DFT (r2SCAN) predicts that tetragonal AgPd5Mg4 [P4/mmm] has a volume of 15.7 Å³ per atom.
DFT (r2SCAN) gives orthorhombic W2Gd2O9 [Pbcn] a volume of 13.3 Å³ per atom.
DFT (r2SCAN) predicts that monoclinic Sn3Rh4Sb [Pm] has a volume of 18.6 Å³ per atom.
DFT (r2SCAN) gives Mo10Si5P [I422] a volume of 14.1 Å³ per atom.
DFT (r2SCAN) predicts that orthorhombic Ca2GeS3 [Immm] has a volume of 22.2 Å³ per atom.
r²SCAN+rVV10 gives monoclinic Sc2CeRb2Se6 [C2/m] a volume of 30.5 Å³ per atom.
DFT (r2SCAN) predicts that cubic AlCoVLi [F-43m] has a volume of 11.7 Å³ per atom.
r²SCAN+rVV10 predicts that triclinic C16H10N2OS [P-1] has a volume of 10.5 Å³ per atom.
r²SCAN+U gives monoclinic NbZrFeCaO7 [Cc] a volume of 12.1 Å³ per atom.
DFT (r2SCAN) predicts that monoclinic Co5Cr [C2/m] has a volume of 11.1 Å³ per atom.
r²SCAN+rVV10 predicts that tetragonal La4As3Se [I4/mmm] has a volume of 29.1 Å³ per atom.
DFT (r2SCAN) predicts that tetragonal Fr2AsOF5 [I4mm] has a volume of 21.9 Å³ per atom.